First-principles data

Crystal & Symmetry & Method & Bulk modulus [GPa] \\
\hline
Sm3YRh4 & Im-3m & PET-OMat-S (machine-learned potential) & 99 \\
tetragonal CaZn2GaSi & I-4m2, #119 & PBEsol & 69 \\